PBEsol + harmonic transition-state theory on rescaled r²SCAN geometries and vibrations gives an added oxygen atom in amorphous ZrB2 (mean across supercells, quantum tunneling not included) (remark: not checked against measurements; a most stable site has a host atom moved to another place, and a lower one may have been missed; mostly host atoms move at a saddle, so the prefactor is poor; a cell of the glass isn't fully settled; the settled glass's own saddles weren't calculated, which makes the barrier unsure; for H in metallic glasses such barriers are mostly above the measured ones; a learned potential made the glass; may be off by several orders of magnitude) a log10 diff. coeff. (m²/s) at 25 °C of -50.3, a log10 diff. coeff. (m²/s) at 100 °C of -41.6 and a log10 diff. coeff. (m²/s) at 400 °C of -26.0.
r2SCAN predicts that an O atom (bonded to 2 In and 2 Ga; 3.50 Å from the defect) at an O vacancy (charge +2; the missing O was bonded to 1 In and 2 Ga; nearest metals Ga at 1.9 Å, In at 2.2 Å, Ga at 2.3 Å, Ga at 3.2 Å and Ga at 3.3 Å) in a-InGaO (In:Ga = 1:5) (remark: not checked against measurements; a learned potential made the glass; without the cell's charged background, about 0.2 eV higher per unit of positive charge; with the core hole its sign may differ) has an initial-state contribution to the O 1s binding energy shift from the average over O atoms in the defect-free film of 0.58 eV and an O 1s binding energy shift in the initial-state approximation, relative to the same atom without the defect of 0.02 eV.
r2SCAN gives a Zn atom (bonded to 4 O; 3.60 Å from the defect) at interstitial H (charge +1; as a hydroxyl; nearest metals Zn at 2.4 Å, Zn at 2.5 Å, In at 2.6 Å, In at 2.7 Å and In at 2.7 Å) in a-InZnO (In:Zn = 1:3) (remark: not checked against measurements; a learned potential made the glass; without the cell's charged background, about 0.2 eV higher per unit of positive charge; with the core hole its sign may differ) an initial-state contribution to the Zn 1s binding energy shift from the average over Zn atoms in the defect-free film of -0.01 eV and a Zn 1s binding energy shift in the initial-state approximation, relative to the same atom without the defect of 0.01 eV.
RPBE//r²SCAN+rVV10 predicts that the etch step ClF3(g) → ClF2 (on a further N) + F (on the site's own Si), with none of the surface's bonds parted (the first reaction of ClF3 near the Si-N back bond of (*N)SiF3; once the site has reacted with 2 HF) on amorphous Si3N4 with F and NH surface densities of 4.3 and 4.3 nm⁻², respectively (Si site with starting neighbours F 1.57 Å, F 1.58 Å, F 1.58 Å, N 1.67 Å, cell area 1.16 nm²) (remark: not checked against measurements; one patch of a glass that a learned potential made; one site of one small amorphous model; the surface is metastable, as it has a lower form) has an energy change on adsorption of the intact reactant (negative if bound) of -0.38 eV.